Calculated properties

ZrHTeBr [R3m, rhombohedral] / r²SCAN+rVV10 / exfoliation energy (E_exf): 18.4 meV/Å² / E_exf: 54 meV per atom / vacuum level difference between the two sides of the monolayer: 0.85 eV / layer thickness between outermost atomic planes: 3.86 Å
FeCl3 [P312, trigonal] / r²SCAN+U+rVV10 / exfoliation energy (E_exf): 12.4 meV/Å² / E_exf: 49 meV per atom / exfoliation energy from a more stable stacking: 12.6 meV/Å² / ionisation energy of the monolayer: 8.04 eV
AgSn2Te4 [R-3m, rhombohedral] / r²SCAN+rVV10 / exfoliation energy (E_exf): 19.8 meV/Å² / E_exf: 43 meV per atom / density of states D(EF) of the free-standing layer: 0.28 per eV per atom / work function of the layer: 5.13 eV / layer thickness between outermost atomic planes: 10.43 Å
SrScP [P4/nmm, tetragonal] / r²SCAN+rVV10 / exfoliation energy (E_exf): 49.0 meV/Å² / E_exf: 144 meV per atom / density of states D(EF) of the free-standing layer: 0.66 per eV per atom / work function of the layer: 2.81 eV / monolayer total magnetic moment: 0.13 μB per formula unit
C5H9LiO2 [P21/c, monoclinic] / r²SCAN+rVV10 / exfoliation energy (E_exf): 9.9 meV/Å² / E_exf: 6 meV per atom / ionisation energy of the monolayer: 6.38 eV / electron affinity of an isolated layer: 0.66 eV / layer thickness between outermost atomic planes: 13.43 Å
CuMn3Br8 [C2/m, monoclinic] / r²SCAN+U+rVV10 / exfoliation energy (E_exf): 13.2 meV/Å² / E_exf: 56 meV per atom / ionisation energy of the monolayer: 6.73 eV / electron affinity of an isolated layer: 6.40 eV
VOBr [Pmmn] / r²SCAN+U+rVV10 / exfoliation energy (E_exf): 15.8 meV/Å² / E_exf: 34 meV per atom / ionisation energy of the monolayer: 6.29 eV / electron affinity of an isolated layer: 4.83 eV
TiSe2 [P63mc] / r²SCAN+rVV10 / exfoliation energy (E_exf): 20.1 meV/Å² / E_exf: 73 meV per atom / density of states D(EF) of the free-standing layer: 0.21 per eV per atom / monolayer band overlap: 0.24 eV / work function of the layer: 5.46 eV
Nb2Se3 [P21/m, monoclinic] / r²SCAN+rVV10 / exfoliation energy (E_exf): 24.2 meV/Å² / E_exf: 82 meV per atom / exfoliation energy from a more stable stacking: 33.6 meV/Å² / density of states D(EF) of the free-standing layer: 0.30 per eV per atom / work function of the layer: 4.84 eV
CuP4S3Br [P-1] / r²SCAN+rVV10 / exfoliation energy (E_exf): 18.2 meV/Å² / E_exf: 28 meV per atom / ionisation energy of the monolayer: 5.38 eV / electron affinity of an isolated layer: 3.34 eV
ZrVTe4 [P2/m, monoclinic] / r²SCAN+rVV10 / exfoliation energy (E_exf): 23.0 meV/Å² / E_exf: 98 meV per atom / density of states D(EF) of the free-standing layer: 0.36 per eV per atom / work function of the layer: 5.22 eV / monolayer total magnetic moment: 1.48 μB per formula unit
Hf2PSe2 [R-3m, rhombohedral] / r²SCAN+rVV10 / exfoliation energy (E_exf): 22.0 meV/Å² / E_exf: 52 meV per atom / density of states D(EF) of the free-standing layer: 0.24 per eV per atom / work function of the layer: 5.25 eV / layer thickness between outermost atomic planes: 6.19 Å
SmTe3 [Cmcm, orthorhombic] / r²SCAN+rVV10 (remark: 4f levels left out) / exfoliation energy (E_exf): 23.1 meV/Å² / E_exf: 55 meV per atom / density of states D(EF) of the free-standing layer: 0.20 per eV per atom / work function of the layer: 5.02 eV / layer thickness between outermost atomic planes: 9.26 Å
SrNi [P63/mmc, hexagonal] / r²SCAN+rVV10 / exfoliation energy (E_exf): 49.9 meV/Å² / E_exf: 177 meV per atom / density of states D(EF) of the free-standing layer: 0.37 per eV per atom / work function of the layer: 2.95 eV / monolayer total magnetic moment: 0.57 μB per formula unit
ScOCl [Pmmn, orthorhombic] / r²SCAN+rVV10 / exfoliation energy (E_exf): 12.8 meV/Å² / E_exf: 29 meV per atom / ionisation energy of the monolayer: 8.71 eV / electron affinity of an isolated layer: 3.88 eV
Pb4Bi2Po2S5 [R-3m, rhombohedral] / r²SCAN+rVV10 / exfoliation energy (E_exf): 21.7 meV/Å² / E_exf: 26 meV per atom / ionisation energy of the monolayer: 4.90 eV
La2SiAt2 [P-3m1, trigonal] / r²SCAN+rVV10 / exfoliation energy (E_exf): 13.8 meV/Å² / E_exf: 48 meV per atom / exfoliation energy from a more stable stacking: 14.3 meV/Å²
Eu2TeBr2 [R-3m] / r²SCAN+rVV10 / exfoliation energy (E_exf): 11.2 meV/Å² / E_exf: 40 meV per atom / exfoliation energy from a more stable stacking: 12.8 meV/Å²
InS [P63/mmc] / r²SCAN+rVV10 / exfoliation energy (E_exf): 15.2 meV/Å² / E_exf: 49 meV per atom / exfoliation energy from a more stable stacking: 15.6 meV/Å² / ionisation energy of the monolayer: 6.67 eV
Ba2AgAl [R3m, rhombohedral] / r²SCAN+rVV10 / exfoliation energy (E_exf): 25.5 meV/Å² / E_exf: 125 meV per atom / density of states D(EF) of the free-standing layer: 0.19 per eV per atom / monolayer band overlap: 0.27 eV / work function of the layer: 2.38 eV
Pt2IrSe6 [C2/m] / r²SCAN+rVV10 / exfoliation energy (E_exf): 29.3 meV/Å² / E_exf: 115 meV per atom / exfoliation energy from a more stable stacking: 38.8 meV/Å² / density of states D(EF) of the free-standing layer: 0.66 per eV per atom / work function of the layer: 5.76 eV
Mn2TiO6 [C2/m, monoclinic] / r²SCAN+U+rVV10 / exfoliation energy (E_exf): 21.7 meV/Å² / E_exf: 53 meV per atom / ionisation energy of the monolayer: 8.83 eV / electron affinity of an isolated layer: 6.09 eV
SrCaIrSi [R3m, rhombohedral] / r²SCAN+rVV10 / exfoliation energy (E_exf): 50.5 meV/Å² / E_exf: 184 meV per atom / density of states D(EF) of the free-standing layer: 0.67 per eV per atom / vacuum level difference between the two sides of the monolayer: 0.47 eV / monolayer total magnetic moment: 0.37 μB per formula unit
UZr2Se6 [P-31m] / r²SCAN+rVV10 / exfoliation energy (E_exf): 17.8 meV/Å² / E_exf: 79 meV per atom / ionisation energy of the monolayer: 5.43 eV
NbS2 [P1, triclinic], layer: kind 1 of 3 / r²SCAN+rVV10 / exfoliation energy (E_exf): 22.7 meV/Å² / E_exf: 74 meV per atom / exfoliation energy from a more stable stacking: 24.6 meV/Å² / density of states D(EF) of the free-standing layer: 0.64 per eV per atom / work function of the layer: 5.45 eV
AgScP2S6 [P-31c, trigonal] / r²SCAN+rVV10 / exfoliation energy (E_exf): 16.0 meV/Å² / E_exf: 53 meV per atom / ionisation energy of the monolayer: 6.40 eV / electron affinity of an isolated layer: 4.14 eV
C6H4CuN6O4 [C2/m, monoclinic] / r²SCAN+rVV10 / exfoliation energy (E_exf): 22.0 meV/Å² / E_exf: 29 meV per atom / ionisation energy of the monolayer: 7.91 eV / electron affinity of an isolated layer: 6.10 eV
MnNb2Se6 [C2/m, monoclinic] / r²SCAN+rVV10 / exfoliation energy (E_exf): 21.8 meV/Å² / E_exf: 77 meV per atom / work function of the layer: 5.24 eV / layer thickness between outermost atomic planes: 3.86 Å / d_interlayer (bulk): 6.30 Å
C6H12CaMnO12 [C2/c] / r²SCAN+U+rVV10 / exfoliation energy (E_exf): 20.0 meV/Å² / E_exf: 32 meV per atom / E_exf (unrelaxed layer): 35.9 meV/Å² / ionisation energy of the monolayer: 5.42 eV